DFT results

Q: What does DFT-PBEsol give for hcp Ni (P63/mmc) (+3% biaxial strain in the (0001) plane, other dimensions held)?
A: The lowest zone-center optical phonon frequency (negative if imaginary) is 139.3 1/cm.